Computed values

clean Si(001)-2×1, reaction Si3H8(g) → Si3H7* + H* (dissociative adsorption) at neighbouring atoms of two dimers in one row (bare Si and bare Si), 2.36 nm² cell by r2SCAN+rVV10 => ZPE contribution to the surface reaction barrier E$_{a}$, referenced to the adsorbed reactant -0.03 eV, zero-point energy correction to the transition-state energy relative to the separated reactants -0.03 eV, zero-point energy correction to the adsorption energy before reaction 0.00 eV
OH-terminated SiO$_{2}$(101) (α-cristobalite, single silanols, 4.9 OH nm⁻²), etch step (*NH)SiF3 + H2O(g) → *NH2 + SiF3(OH)(g) (H2O breaking the last Si-N back bond), cell area 1.63 nm² by r2SCAN+rVV10 => zero-point contribution to the activation barrier measured from the adsorbed reactant -0.07 eV, ZPE correction to the transition-state energy relative to the separated reactants 0.02 eV, ZPE correction to the reactant adsorption energy 0.09 eV, zero-point energy correction to the reaction energy from separated reactants to separated products 0.04 eV